Computed values

DFT-r2SCAN predicts that cubic AlAs (F-43m) (fully relaxed (001)[100] shear deformation) has a shear modulus G at small strain of 58 GPa.
DFT-r2SCAN gives IrSi (Pnma) (MnP-type structure, axes b < a < c, in shear on (001) along [010], other stresses relaxed) a shear modulus G at small strain of 133 GPa.
DFT-r2SCAN gives cubic Mo3Si (Pm-3n) (structure type Cr3Si, shear plane (001), shear direction [010], other σij = 0) a shear modulus G at small strain of 119 GPa.